Calculated properties

[r2SCAN+rVV10] a single Zr adatom on bare GaN(10-10) (remark: the adatom is metastable, as it's lower once it enters or rearranges the surface): distance to the nearest N atom (at its lowest site) = 2.00 Å, height above the clean surface's outermost atom (at its lowest site) = 1.37 Å, Bader charge (at its lowest site) = 1.82 e, magnitude of its Hirshfeld spin moment (at its lowest site) = 0.00 μB
[G0W0@ωB97X-D3(BJ)//ωB97X-D3(BJ)] gaseous LuOF, name: fluorooxolutetium (remark: not checked against measurements): binding energy of occupied level 1 (counted from the highest, with levels of like energy grouped) = 9.2 eV, binding energy of occupied level 2 (counted from the highest, with levels of like energy grouped) = 9.4 eV, binding energy of occupied level 3 (counted from the highest, with levels of like energy grouped) = 13.2 eV, binding energy of occupied level 4 (counted from the highest, with levels of like energy grouped) = 13.5 eV, binding energy of occupied level 5 (counted from the highest, with levels of like energy grouped) = 15.5 eV, binding energy of occupied level 6 (counted from the highest, with levels of like energy grouped) = 15.7 eV